* PbPd2Gd2 in P4/mbm, No. 127: r²SCAN density 10.66 g/cm³, energy relative to competing phases -45 meV/atom, cohesive energy per atom 4.66 eV/atom, D(E_F) 0.52 per eV per atom